HSE06 gives Re$_{Ga}$ in a-InGaZnO$_{4}$ (remark: this method failed its lab check; a learned potential made the glass; often metastable) a standard deviation of the (+1/0) charge transition level above the VBM across sites of 0.20 eV.
HSE06 predicts that N$_{i}$ in a-LaAlO$_{3}$ (remark: this method failed its lab check; a learned potential made the glass) has a standard deviation of the (+1/0) charge transition level above the VBM across sites of 0.46 eV, a standard deviation of the (0/-1) charge transition level above the VBM across sites of 0.35 eV, a standard deviation of the (-1/-2) charge transition level above the VBM across sites of 0.37 eV, a standard deviation of the (-2/-3) charge transition level above the VBM across sites of 0.26 eV, a standard deviation of the (+1/-1) charge transition level above the VBM across sites of 0.24 eV and a standard deviation of the (-1/-3) charge transition level above the VBM across sites of 0.21 eV.
HSE06 gives P$_{Hf}$ in a-HfSiO$_{4}$ (remark: this method failed its lab check; a learned potential made the glass) a standard deviation of the (+1/0) charge transition level above the VBM across sites of 0.41 eV, a standard deviation of the (0/-1) charge transition level above the VBM across sites of 0.53 eV and a standard deviation of the (+1/-1) charge transition level above the VBM across sites of 0.40 eV.
HSE06 predicts that C$_{i}$ in a-La$_{2}$Si$_{2}$O$_{7}$ (remark: this method failed its lab check; a learned potential made the glass) has a standard deviation of the (-2/-4) charge transition level above the VBM across sites of 0.39 eV, a standard deviation of the (+2/-1) charge transition level above the VBM across sites of 0.39 eV, a standard deviation of the (-1/-4) charge transition level above the VBM across sites of 0.36 eV and a standard deviation of the (+2/-2) charge transition level above the VBM across sites of 0.46 eV.
HSE06 gives Cl on O's site in amorphous Ga2O3 (remark: this method failed its lab check; a learned potential made the glass; the carrier often lies away from the defect; often metastable) a standard deviation of the (+1/-1) charge transition level above the VBM across sites of 0.29 eV.
HSE06 gives B$_{Ta}$ in a-Ta$_{2}$O$_{5}$ (remark: this method failed its lab check; a learned potential made the glass) a standard deviation of the (0/-1) charge transition level above the VBM across sites of 0.41 eV and a standard deviation of the (0/-2) charge transition level above the VBM across sites of 0.25 eV.
HSE06 gives Zr on Ge's site in amorphous GeO2 (remark: this method failed its lab check; a learned potential made the glass; the carrier often lies away from the defect) a standard deviation of the (0/-1) charge transition level above the VBM across sites of 0.42 eV.
HSE06 predicts that Ti$_{Hf}$ in a-Al$_{2}$HfO$_{5}$ (remark: this method failed its lab check; a learned potential made the glass; the carrier often lies away from the defect) has a standard deviation of the (+1/0) charge transition level above the VBM across sites of 0.36 eV.